Q: What does r²SCAN give for an O atom (bonded to 1 In and 2 Ga; 3.87 Å from the defect) at interstitial H (charge -1; as a hydroxyl; nearest metals Ga at 2.4 Å, Ga at 2.6 Å, Zn at 2.9 Å, In at 2.9 Å and Zn at 3.0 Å) in amorphous form of InGaZnO4 (remark: not checked against measurements; a learned potential made the glass; it may ionize in a larger cell; metals trap two of the electrons, and in HSE06 such forms are almost never as stable as charge +1; includes a lasting rearrangement of the glass; without the cell's charged background, about 0.2 eV higher per unit of positive charge; with the core hole its sign may differ)?
A: The initial-state contribution to the O 1s binding energy shift from the average over O atoms in the defect-free film is 0.05 eV and the initial-state oxygen 1s core-electron binding energy minus that of the same atom without the defect is -0.58 eV.